Formula, Symmetry, Case, Method, Result
SrAsH, "R3m, No. 160", -, PBEsol+D3, calculated E_gap 0.46 eV
L21 AlCo₂Mn, -, +1.6% biaxial strain in the (001) plane, r²SCAN+rVV10, N(E) within ~0.2 eV of EF 0.605 states/eV per atom; average Fermi velocity 1.843 10⁵ m/s; spin polarisation near the Fermi level 25.15 %; highest spin magnetic moment among all atomic sites 2.929 μ_B; E_strained − E_unstrained 5.040 meV atom⁻¹; average in-plane stress (σxx + σyy)/2 (tensile > 0) 4.503 GPa
CsRbCaCl4, I4mm, "+2.4% biaxial strain in the (001) plane, other dimensions held", AM05, E_strained − E_unstrained 4.761 meV atom⁻¹; average in-plane stress (σxx + σyy)/2 (tensile > 0) 0.892 GPa
AlLiRb₂F₆, "P3̄m1, No. 164", -2% biaxial strain in the (11-20) plane, LDA, calculated E_gap 6.79 eV